crystal	case	functional	remark	segregation energy relative to the middle of the film (negative = favorable) [eV per Y]
antipolar Pbca HfO₂ (001) slab in vacuum (6 cation layers)	indices referred to a 10.0 × 5.2 × 5.0 Å cell, clean surfaces, 2 Y substituting for Hf and 1 O vacancy per 52 Å² surface cell, dopants in the second cation layer from the surface	PBEsol on r2SCAN+rVV10 geometries	the same calculation in r2SCAN+rVV10 missed its lab check; includes a lasting rearrangement of the host; includes a move of the O vacancy to the surface; includes a rearrangement of a face with the dopants in the middle	-0.328